At the r²SCAN level, Li6Sb2S7 in C2/m shows a reflectance (450 nm) of 26 %, a reflectance (550 nm) of 23 %, a reflectance (633 nm) of 22 % and a reflectance (650 nm) of 22 %. At the r²SCAN level, YbPt in Pnma shows a reflectance (450 nm) of 49 %, a reflectance (550 nm) of 51 %, a reflectance (633 nm) of 53 % and a reflectance (650 nm) of 53 %. At the r²SCAN level, NiLaPO in P4/nmm shows a reflectance (450 nm) of 28 %, a reflectance (550 nm) of 26 %, a reflectance (633 nm) of 31 % and a reflectance (650 nm) of 34 %. At the r²SCAN level, Sc6SiAs2Te3 in C2/m shows a reflectance (450 nm) of 36 %, a reflectance (550 nm) of 35 %, a reflectance (633 nm) of 38 % and a reflectance (650 nm) of 39 %. According to r²SCAN, Rh3Ti2Y in P4/mmm has a reflectance (450 nm) of 46 %, a reflectance (550 nm) of 48 %, a reflectance (633 nm) of 50 % and a reflectance (650 nm) of 50 %. At the r²SCAN level, GaRh2Mg4Si in P-6m2 shows a reflectance (450 nm) of 56 %, a reflectance (550 nm) of 56 %, a reflectance (633 nm) of 57 % and a reflectance (650 nm) of 56 %. At the r²SCAN level, AlPd4MgLi2 in R-3m shows a reflectance (450 nm) of 57 %, a reflectance (550 nm) of 63 %, a reflectance (633 nm) of 65 % and a reflectance (650 nm) of 66 %. At the r²SCAN level, Sc4Rh5Zn in P4/mmm shows a reflectance (450 nm) of 34 %, a reflectance (550 nm) of 45 %, a reflectance (633 nm) of 55 % and a reflectance (650 nm) of 57 %. At the r²SCAN level, GaAu3Y4 in Pmm2 shows a reflectance (450 nm) of 45 %, a reflectance (550 nm) of 57 %, a reflectance (633 nm) of 58 % and a reflectance (650 nm) of 58 %. At the r²SCAN level, Pt3NaO4 in Pm-3n shows a reflectance (450 nm) of 25 %, a reflectance (550 nm) of 39 %, a reflectance (633 nm) of 28 % and a reflectance (650 nm) of 27 %. According to r²SCAN, Sr3Zn2In4 in C2/m has a reflectance (450 nm) of 51 %, a reflectance (550 nm) of 55 %, a reflectance (633 nm) of 58 % and a reflectance (650 nm) of 58 %. At the r²SCAN level, Sn2Rh2Ba in I4/mmm shows a reflectance (450 nm) of 49 %, a reflectance (550 nm) of 50 %, a reflectance (633 nm) of 48 % and a reflectance (650 nm) of 46 %.